Within GGA-PBEsol, the (100) surface of Pt2MnSc (#139) (film thickness 8.2 Å) is found to have a vacuum work function of 4.16 eV. Within DFT-LDA, the point defect Cd_Ag in SnAg3Y3Se8 (#166) (1 in every 6 substituted) (remark: doubtful: it includes the strain energy of another functional's geometry) is found to have an energy of substitution of -0.99 eV. Mg6STe4Se (C2) was studied in HSE, where its density ρ equals 4.486 g/cm3, its ⟨dNN⟩ equals 2.754 angstrom, its a-axis length equals 7.049 angstrom, its cell length b equals 12.20 angstrom, its unit-cell parameter c equals 6.994 angstrom and its conventional-cell β equals 109.2 deg. Within GGA-PBEsol, Hg3Zn2Se2Te3 (Cm) is found to have an enthalpy of formation of -0.29 eV atom⁻¹. The point defect Co_Zn in zinc-blende ZnS (25% Co-doped) was studied in PBEsol+U, where its total magnetization of the cell equals 3 μB and its largest on-site spin moment equals 2.499 μB. The (100) surface of AuScY2 (#44) (film thickness 7.1 Å) was studied in r²SCAN, where its ⟨dNN⟩ equals 2.831 angstrom, its geometric slab thickness excluding atomic radii equals 5.367 angstrom and its separation of the closest pair of atoms equals 2.640 angstrom. The (101) surface of Co4LaCaGe4 (#123) (film thickness 11.1 Å) was studied in GGA-PBEsol, where its electronic density of states near the Fermi level (within about 0.2 eV) equals 0.657 states/eV per atom. A neutral Mo vacancy in MoTiTe4 (P-6m2) (24-atom cell) was studied in DFT-LDA, where its electronic density of states near the Fermi level (within about 0.4 eV) equals 0.736 states/eV per atom. A neutral Mo-on-Zr antisite (site 1 of 2) in Zr2TaMoC4 (P1) (32-atom cell, from the pure elements) was studied in r2SCAN+SOC (remark: doubtful: it includes the strain energy of another functional's geometry), where its formation enthalpy equals 2.18 eV. Within HSEsol, ReRb2Cl6 (#225) (remark: not the ground state) is found to have a largest on-site spin moment of 2.103 μB. Within PET-OMAD-S (machine-learned potential), SnTiHf (#194) is found to have an excess enthalpy over a mechanical mixture of P63/mmc Ti2Sn and P63/mmc Hf2Sn of 72.85 meV/atom. Within r2SCAN+rVV10, Al2Fe2La2C (#12) is found to have an electronic density of states near the Fermi level (within about 0.2 eV) of 0.631 states/eV per atom. A vanadium atom occupying a Hf lattice site in NiHfP (#62) (1 in every 8 substituted) was studied in MACE-MPA-0 (machine-learned potential), where its energy of substitution equals 1.17 eV. The (010) surface of Mg2ZrO4 (C2/m) (5.0 Å film) was studied in HSE, where its valence band maximum below the vacuum level equals 4.71 eV. Within GGA-PBEsol, La4Sn3PbO4 (I4mm) is found to have a bulk modulus K of 65 GPa. A film, in (010) orientation, of Ni2Pt (approximately 11 Å thick, with Fe on the outermost Ni sites) was studied in GGA-PBEsol, where its total magnetic moment per atom equals 0.99 μB per atom.